First-principles data

According to r2SCAN meta-GGA, the (331) surface of ScTiPd2 (Fm-3m) has a surface energy of 1.43 J/m². According to r2SCAN meta-GGA, the (213) surface of KMnS2 (I-42d) (remark: may be polar) has a surface energy of 0.45 J/m².